Simulation summary

orthorhombic NbPt6Ti2 (Immm) by r²SCAN → net magnetic moment μ 0.00 μB per atom
orthorhombic HfSbSeSi4TiZr (Amm2) by r²SCAN → net magnetic moment μ 0.00 μB per atom